DFT results

Task: estimate the PBEsol ΔSCF on r2SCAN geometries result for the Zn–Li complex (Zn_Si–Li_i) in diamond cubic silicon (charge -1, atom: Li with 1 Zn at 2.33 Å and 9 Si at 2.50 to 2.82 Å, part of the defect) (remark: such values missed their lab check, which had only other elements; one k-point can split like atoms by about 0.3 eV).
Answer: Li 1s BE shift referenced to the Li_i defect with charge +1 -1.08 eV